a learned potential, on slabs that it relaxed and DFT didn't predicts that Ba₅V₅O₁₄ [P3̄m1] has a mean surface energy of the equilibrium shape, from slabs that a learned potential relaxed and DFT didn't of 1.05 J/m², a share of the equilibrium shape on its main form of face, from slabs that a learned potential relaxed and DFT didn't of 32 %, a flatness of the equilibrium shape, from slabs that a learned potential relaxed and DFT didn't of 1, an elongation of the equilibrium shape, from slabs that a learned potential relaxed and DFT didn't of 1.07 and a sphericity of the equilibrium shape, from slabs that a learned potential relaxed and DFT didn't of 0.97.

a learned potential, on slabs that it relaxed and DFT didn't predicts that ZnCN2 [I-42d] has a mean surface energy of the equilibrium shape, from slabs that a learned potential relaxed and DFT didn't of 0.63 J/m², a share of the equilibrium shape on its main form of face, from slabs that a learned potential relaxed and DFT didn't of 72 %, a flatness of the equilibrium shape, from slabs that a learned potential relaxed and DFT didn't of 1, an elongation of the equilibrium shape, from slabs that a learned potential relaxed and DFT didn't of 2.16 and a sphericity of the equilibrium shape, from slabs that a learned potential relaxed and DFT didn't of 0.815.